Calculated properties

According to r2SCAN, ordered BaZr0.5Ti0.5N2 [I-4, no. 82] has a V/N of 18.2 Å3/atom.